Simulation summary

[rev-vdW-DF2] atomic F coadsorbed with 23.4 preadsorbed B atoms per nm² on Mo(321), 1.11 nm² cell (remark: the surface itself rearranges; the layer rearranges into a lower form than its reference): shortest bond from adsorbate F to surface B = 1.33 Å